DFT results

With DFT-r2SCAN, we obtain for an Al-on-Ti substitution complexed with a F-on-O substitution in anatase TiO$_{2}$ (I4$_{1}$/amd) a (+1/0) donor level above the valence band of -0.02 eV.
With DFT-r2SCAN, we obtain for Y$_{8}$CuAl$_{3}$ (10$\bar{1}$1) (P6$_{3}$mc) (outermost layer Y, subsurface 2 Y) an E$_{vac}$ − E$_{F}$ of 3.3 eV.